DFT results

Task: estimate the PBEsol on HSE06 geometries result for the complex formed by interstitial H and a Mn-on-Ga substitution in wurtzite gallium(III) nitride (charge +1, spin 2, about Cs symmetry, nucleus: Ga with 4 N at 1.93 to 1.95 Å, 3.32 Å from the atom with the most spin, mean of 2 alike).
Answer: e²qQ/h for ⁶⁹Ga -5.64 MHz and spin-up minus spin-down electron count in the atom's Voronoi cell 0.014 electrons